{"compound": "InGaZnO₄ in the amorphous phase", "system": "O atom (neighbours Zn at 1.97 Å (which has 4 O), Zn at 2.04 Å (3 O), Zn at 2.07 Å (4 O), In at 2.13 Å (5 O); 2.78 Å from the defect) at an O vacancy (charge 0; the missing O was bonded to 1 Ga and 2 Zn; nearest metals Zn at 1.6 Å, Ga at 1.7 Å, Zn at 1.8 Å, Zn at 2.7 Å and Zn at 3.3 Å)", "method": "LAK on r2SCAN geometries", "remark": "such values missed their lab check; a learned potential made the glass", "nuclear quadrupole coupling constant C_Q of ¹⁷O [MHz]": -2.08, "electric-field-gradient (EFG) asymmetry η": 0.72}